According to PBEsol, 2H delafossite copper(I) gallium oxide has a density of 6.270 g/cm³, a mean distance to the nearest neighbour of 1.882 Å, a lattice constant a of 2.974 Å, a lattice constant c of 11.43 Å and a mean distance from the Ga site to its 6 nearest neighbours of 1.993 Å. In experiments on CuGaO2 (R-3m), the density is 6.034 g/cm³ (X-ray). According to PBE, a sheet of TaSe2 (+0.75% uniaxial strain along a shortest lattice vector) has a mean distance to the nearest neighbour of 2.611 Å, a height between the outermost atoms of 3.349 Å, a shortest distance from Se to its first shell of neighbours of 2.611 Å, a longest distance from Se to its first shell of neighbours of 2.619 Å and a transverse strain in the plane of -0.260 %.